Calculated properties

| formula | space group | system | functional | remark | net magnetization [μB per atom] |
|---|---|---|---|---|---|
| WFePt2 | I4/mmm | (100) surface, 5.7 Å film | DFT-PBEsol | - | 0.71 |
| L12 MnNi$_3$(311) surface | - | 5.3 Å film | DFT-HSE06 | - | 1.63 |
| Ga$_2$Mn$_2$Si(0001) surface | P-3m1 | 5.0 Å film | DFT-r2SCAN | - | 1.38 |
| Rb2VCl3F | Immm | (100) surface, 8.4 Å film | DFT-PBEsol | not the ground state | 0.43 |
| FeLa$_2$RuSi$_4$(010) surface | Amm2 | 10.5 Å film | DFT-HSE06 | - | 0.24 |
| NiPd$_2$(100) surface | C2/m | 9.8 Å film | DFT (LDA) | - | 0.49 |
| FeMnNi$_2$(110) surface | Pmmm | 8.1 Å film | DFT-PBEsol | not the ground state | 1.75 |
| molybdenum dioxide(311) surface | Fm-3m | 8.9 Å film | r2SCAN+SOC | - | 0.67 |
| CoRh$_8$(110) surface | I4/mmm | 11.3 Å film | DFT-HSE06 | not the ground state | 1.47 |
| FeIr$_2$Rh | I4/mmm | - | DFT-HSE06 | - | 0.97 |
| FeNiZn$_2$(110) surface | P4/mmm | 7.4 Å film | DFT-PBEsol | - | 0.56 |
| Fe$_2$NiSe$_4$ | C2/m | - | DFT-r2SCAN | doubtful | 0.69 |
| BFe$_6$In$_2$ | P-62m | - | DFT (LDA) | - | 1.43 |
| Cu$_5$Rh$_3$ | Cmmm | - | DFT (LDA) | doubtful | 0.01 |
| Al$_3$Co$_3$GaIr | Pmmm | - | DFT-PBEsol | - | 0.02 |
| Mn$_2$O$_6$Pb(11-20) surface | P-31m | 7.4 Å film | DFT-HSE06 | not the ground state | 0.44 |